Computed values

Within r2SCAN shifted to the HSE06 gap, ordered Cs$_{0.25}$Na$_{0.75}$NO$_{3}$ (R32) is found to have a photon energy at which the direct absorption coefficient reaches 1 μm⁻¹ of 5.59 eV, a calculated E$_{onset}$ − E$_{g}$ of 0.78 eV, a photon energy at which the direct absorption coefficient reaches 10 μm⁻¹ of 6.42 eV, a 589 nm absorption coefficient due to k-conserving transitions of 0.00 per μm and an ideal PCE at 0.5 μm absorber thickness (direct transitions only) of 0.0 %.

ThLiRbCl$_{6}$ (P$\bar{3}$1c) was studied in r2SCAN+rVV10 shifted to the HSE06 gap, where its photon energy at which the direct absorption coefficient reaches 1 μm⁻¹ equals 6.75 eV, its calculated E$_{onset}$ − E$_{g}$ equals 0.04 eV, its photon energy at which the direct absorption coefficient reaches 10 μm⁻¹ equals 6.90 eV, its 589 nm absorption coefficient due to k-conserving transitions equals 0.00 per μm and its ideal PCE at 0.5 μm absorber thickness (direct transitions only) equals 0.0 %.

NaMoO$_{6}$P (P2$_{1}$/c) was studied in r2SCAN shifted to the HSE06 gap, where its photon energy at which the direct absorption coefficient reaches 1 μm⁻¹ equals 4.30 eV, its calculated E$_{onset}$ − E$_{g}$ equals 0.14 eV, its photon energy at which the direct absorption coefficient reaches 10 μm⁻¹ equals 4.66 eV, its 589 nm absorption coefficient due to k-conserving transitions equals 0.00 per μm and its ideal PCE at 0.5 μm absorber thickness (direct transitions only) equals 0.0 %.

KZn2(BO3)Cl2 (R32) was studied in r2SCAN shifted to the HSE06 gap, where its photon energy at which the direct absorption coefficient reaches 1 μm⁻¹ equals 5.99 eV, its calculated E$_{onset}$ − E$_{g}$ equals 0.40 eV, its photon energy at which the direct absorption coefficient reaches 10 μm⁻¹ equals 6.64 eV, its 589 nm absorption coefficient due to k-conserving transitions equals 0.00 per μm and its ideal PCE at 0.5 μm absorber thickness (direct transitions only) equals 0.0 %.

Ni$_{2}$GeF$_{8}$ (C2/m) was studied in r2SCAN+U shifted to the HSE06 gap, where its photon energy at which the direct absorption coefficient reaches 1 μm⁻¹ equals 6.27 eV, its calculated E$_{onset}$ − E$_{g}$ equals 0.23 eV, its photon energy at which the direct absorption coefficient reaches 10 μm⁻¹ equals 6.57 eV, its 589 nm absorption coefficient due to k-conserving transitions equals 0.00 per μm and its ideal PCE at 0.5 μm absorber thickness (direct transitions only) equals 0.0 %.

Within r2SCAN+rVV10 shifted to the HSE06 gap, ordered Cs$_{1.5}$Rb$_{0.5}$MgCl$_{4}$ (P$\bar{3}$m1) is found to have a photon energy at which the direct absorption coefficient reaches 1 μm⁻¹ of 6.39 eV, a calculated E$_{onset}$ − E$_{g}$ of 0.09 eV, a photon energy at which the direct absorption coefficient reaches 10 μm⁻¹ of 7.49 eV, a 589 nm absorption coefficient due to k-conserving transitions of 0.00 per μm and an ideal PCE at 0.5 μm absorber thickness (direct transitions only) of 0.0 %.

Within r2SCAN+U shifted to the HSE06 gap, AlFeF$_{5}$ (Immm) is found to have a photon energy at which the direct absorption coefficient reaches 1 μm⁻¹ of 7.15 eV, a calculated E$_{onset}$ − E$_{g}$ of 2.53 eV, a photon energy at which the direct absorption coefficient reaches 10 μm⁻¹ of 8.39 eV, a 589 nm absorption coefficient due to k-conserving transitions of 0.00 per μm and an ideal PCE at 0.5 μm absorber thickness (direct transitions only) of 0.0 %.

Within r2SCAN shifted to the HSE06 gap, BiNaK$_{2}$O$_{4}$ (I$\bar{4}$) is found to have a photon energy at which the direct absorption coefficient reaches 1 μm⁻¹ of 3.23 eV, a calculated E$_{onset}$ − E$_{g}$ of 0.02 eV, a photon energy at which the direct absorption coefficient reaches 10 μm⁻¹ of 3.56 eV, a 589 nm absorption coefficient due to k-conserving transitions of 0.00 per μm and an ideal PCE at 0.5 μm absorber thickness (direct transitions only) of 2.6 %.

OsRb$_{3}$Br$_{2}$F$_{6}$ (P$\bar{3}$m1) was studied in r2SCAN shifted to the HSE06 gap, where its photon energy at which the direct absorption coefficient reaches 1 μm⁻¹ equals 2.83 eV, its calculated E$_{onset}$ − E$_{g}$ equals 0.01 eV, its photon energy at which the direct absorption coefficient reaches 10 μm⁻¹ equals 5.86 eV, its 589 nm absorption coefficient due to k-conserving transitions equals 0.00 per μm and its ideal PCE at 0.5 μm absorber thickness (direct transitions only) equals 5.1 %.

C$_{10}$H$_{12}$CdN$_{2}$O$_{8}$S$_{2}$ (P2$_{1}$/c) was studied in r2SCAN+rVV10 shifted to the HSE06 gap, where its photon energy at which the direct absorption coefficient reaches 1 μm⁻¹ equals 5.36 eV, its calculated E$_{onset}$ − E$_{g}$ equals 0.08 eV, its photon energy at which the direct absorption coefficient reaches 10 μm⁻¹ equals 5.45 eV, its 589 nm absorption coefficient due to k-conserving transitions equals 0.00 per μm and its ideal PCE at 0.5 μm absorber thickness (direct transitions only) equals 0.0 %.

Ag2PbF4 (I41/amd) was studied in r2SCAN shifted to the HSE06 gap, where its photon energy at which the direct absorption coefficient reaches 1 μm⁻¹ equals 4.24 eV, its calculated E$_{onset}$ − E$_{g}$ equals 0.29 eV, its photon energy at which the direct absorption coefficient reaches 10 μm⁻¹ equals 4.39 eV, its 589 nm absorption coefficient due to k-conserving transitions equals 0.00 per μm and its ideal PCE at 0.5 μm absorber thickness (direct transitions only) equals 0.0 %.

CeSeBr (P2$_{1}$/c) was studied in r2SCAN+rVV10 shifted to the HSE06 gap, where its photon energy at which the direct absorption coefficient reaches 1 μm⁻¹ equals 3.28 eV, its calculated E$_{onset}$ − E$_{g}$ equals 0.03 eV, its photon energy at which the direct absorption coefficient reaches 10 μm⁻¹ equals 3.33 eV, its 589 nm absorption coefficient due to k-conserving transitions equals 0.00 per μm and its ideal PCE at 0.5 μm absorber thickness (direct transitions only) equals 1.8 %.

InV(BF4)F2 (P1) was studied in r2SCAN+U+rVV10 shifted to the HSE06 gap, where its photon energy at which the direct absorption coefficient reaches 1 μm⁻¹ equals 3.92 eV, its calculated E$_{onset}$ − E$_{g}$ equals 0.46 eV, its photon energy at which the direct absorption coefficient reaches 10 μm⁻¹ equals 5.24 eV, its 589 nm absorption coefficient due to k-conserving transitions equals 0.00 per μm and its ideal PCE at 0.5 μm absorber thickness (direct transitions only) equals 0.3 %.

Bi$_{2}$NaCl$_{7}$ (P$\bar{1}$) was studied in r2SCAN+rVV10 shifted to the HSE06 gap, where its photon energy at which the direct absorption coefficient reaches 1 μm⁻¹ equals 4.53 eV, its calculated E$_{onset}$ − E$_{g}$ equals 0.24 eV, its photon energy at which the direct absorption coefficient reaches 10 μm⁻¹ equals 4.66 eV, its 589 nm absorption coefficient due to k-conserving transitions equals 0.00 per μm and its ideal PCE at 0.5 μm absorber thickness (direct transitions only) equals 0.0 %.

Within r2SCAN shifted to the HSE06 gap, Rb2LiBrF6 (Pmmn) is found to have a photon energy at which the direct absorption coefficient reaches 1 μm⁻¹ of 5.38 eV, a calculated E$_{onset}$ − E$_{g}$ of 0.34 eV, a photon energy at which the direct absorption coefficient reaches 10 μm⁻¹ of 5.72 eV, a 589 nm absorption coefficient due to k-conserving transitions of 0.00 per μm and an ideal PCE at 0.5 μm absorber thickness (direct transitions only) of 0.0 %.

Within r2SCAN+rVV10 shifted to the HSE06 gap, RhAg$_{2}$KCl$_{6}$ (R$\bar{3}$) is found to have a photon energy at which the direct absorption coefficient reaches 1 μm⁻¹ of 3.24 eV, a calculated E$_{onset}$ − E$_{g}$ of 0.09 eV, a photon energy at which the direct absorption coefficient reaches 10 μm⁻¹ of 3.47 eV, a 589 nm absorption coefficient due to k-conserving transitions of 0.00 per μm and an ideal PCE at 0.5 μm absorber thickness (direct transitions only) of 2.5 %.